Computed values

At the DFT (PBE) level, Na3MnIn2 (Fd-3m) shows a maximum local spin moment of 3.700 Bohr magnetons.